Computed values

DFT-HSE06 gives an N vacancy near the interface of Si3N4 on the polar faces of Al0.25Ga0.75N (3.3 Å into the Al0.25Ga0.75N from interface 2 (N-face (000-1) Al0.25Ga0.75N against Si3N4), site bonded to 1 Al + 3 Ga) (remark: one site in one model; a metastable level; this method missed its lab check) a thermodynamic charge-state transition energy (+2/+1) from the valence band top of Al0.25Ga0.75N of 0.83 eV, a thermodynamic transition level (+2/+1), energy below the conduction band edge of Al0.25Ga0.75N of 2.89 eV, a trap energy ET − EV for the +2/+1 transition, with respect to the a-Si3N4 valence band of 0.39 eV, an E_CBM(a-Si3N4) − ε(+2/+1) of 4.06 eV, a thermodynamic charge-state transition energy (+1/0) from the valence band top of Al0.25Ga0.75N of 3.25 eV and a thermodynamic transition level (+1/0), energy below the conduction band edge of Al0.25Ga0.75N of 0.47 eV.
DFT-r2SCAN gives Al2O3/Al0.25Ga0.75N(0001) interface with a nearby oxygen vacancy (a-Al2O3/Al0.25Ga0.75N(000-1) N-face, interface 2, 1.1 Å into the a-Al2O3) (remark: one site in one model; a metastable level in HSE06; the glass itself may hold the carrier; the defect moves or rebonds away from this site; the same calculation in HSE06 missed its lab check) a thermodynamic charge-state transition energy (+1/0) from the valence band top of Al0.25Ga0.75N of 0.97 eV.
DFT-r2SCAN predicts that an N dangling bond (backed by two Al and one Ga) near the interface of SiO2 on the polar faces of Al0.25Ga0.75N (1.0 Å into the Al0.25Ga0.75N from interface 2, the N face, (000-1), of Al0.25Ga0.75N against SiO2) (remark: one site in one model; the same calculation in HSE06 failed its lab check on Si and SiC) has a thermodynamic charge-state transition energy (0/-1) from the valence band top of Al0.25Ga0.75N of 1.27 eV.